Calculated properties

DFT-r2SCAN predicts that RbInMo2O8 [P-3] has a compression modulus of 12 GPa.
r²SCAN+rVV10 predicts that monoclinic Ba$_3$Sn$_2$O$_9$H$_4$ [C2/m, monoclinic] has a compression modulus of 105 GPa.